According to r²SCAN+rVV10, BaAl2Sb2 (space group No. 194) has a density of 4.58 g/cm³, an energy above competing phases of 59 meV/atom, a cohesive energy of 3.64 eV/atom and a states at Fermi level of 0.01 per eV per atom.
At the r²SCAN level, L12 LuPt3 shows a bulk modulus of 202 GPa.
According to r²SCANh, Ga2Ge2O7 (space group C2/m) has a formation energy of -1.9 eV/atom.
At the r²SCAN level, Fe35Ga2Al7Si26 (space group R-3) shows a bulk modulus of 259 GPa.
According to GGA-PBEsol, Pt3Si (space group No. 12) has a density of 17.44 g/cm³, an energy above competing phases of 24 meV/atom and a states at Fermi level of 0.17 per eV per atom. As measured, Pt3Si (C2/m) has a density of 17.56 g/cm³ (α, low-temperature, GePt3 type).
At the r²SCANh level, ZnAl26As26Te (space group F-43m) shows a calculated band gap of 2.1 eV.
At the r²SCAN level, UZrC2 (space group No. 166) shows a formation energy of -0.6 eV/atom.
According to r²SCAN, Ti3W10C13 (space group No. 174) (remark: the magnetic order is undecided) has a largest atomic moment of 0.20 μB, a magnetisation of 0.00 T, a size of the spin polarisation at Fermi level of 0.00 % and a lead of parallel spins over the best other order of -2 meV per magnetic atom.
According to r²SCAN, Ca5Pt2 (space group No. 166) has a volume of 34 Å³/atom.
According to r²SCAN, Ni2Te (space group No. 129) has a bulk modulus of 129 GPa.
At the the study of a defect (r²SCAN, against HSE06's band edges) level, interstitial H in YCu2ScTe2Se2 (space group P3m1) shows a defect's formation energy in mid-gap, under the growth that favours it of 1.24 eV.
At the r²SCAN level, MoRe3Te2Se4S2 (space group No. 1) shows a largest atomic moment of 0.24 μB, a magnetisation of 0.00 T and a lead of parallel spins over the best other order of -4 meV per magnetic atom.
At the r²SCAN+rVV10 level, ordered InAs0.5P0.5 (space group No. 122) shows a formation energy of -0.4 eV/atom.
According to r²SCAN+U, the (010) surface of BaCuO2 (space group Cmcm) has a surface energy of 0.5 J/m2.
According to HSE, Ba2TaAs3 (space group No. 62) has a calculated least direct gap of 1.13 eV.
At the r²SCAN+rVV10 level, LaBO3 (space group R-3c) shows a formation energy of -3.3 eV/atom.